First-principles data

monoclinic CdBiO2Cl (P21/m)
functional: hybrid DFT (HSE06)
theoretical energy band gap: 4.17 eV

monoclinic RaAcI5 (radium actinium iodide) (P21/m)
functional: hybrid DFT (HSE06)
theoretical energy band gap: 3.45 eV

orthorhombic TiLiON (Pmmn)
functional: hybrid DFT (HSE06)
theoretical energy band gap: 2.22 eV

tetragonal BaCu4S3 (barium copper sulfide) (P4/mmm)
functional: hybrid DFT (HSE06)
theoretical energy band gap: 1.04 eV

Cd2Sb2O7 (Fd-3m)
functional: hybrid DFT (HSE06)
theoretical energy band gap: 2.32 eV

orthorhombic Os3Mg8SiH18 (Cmmm)
functional: hybrid DFT (HSE06)
theoretical energy band gap: 2.22 eV

rhombohedral Ag3TeI (R3)
functional: hybrid DFT (HSE06)
theoretical energy band gap: 1.60 eV

TlCaI3 (Pnma)
functional: hybrid DFT (HSE06)
theoretical energy band gap: 3.61 eV